formula & symmetry & theory & remark & highest phonon wavenumber at q = 0 (without LO–TO splitting) [cm^-1] \\
\hline
ordered CaCd0.5Zn0.5Se2 & I-42m & PET-OMat-S (machine-learned potential) & without LO-TO splitting & 220 \\
Co2Sb3 & R-3c & PET-OMat-S (machine-learned potential) & without LO-TO splitting & 241 \\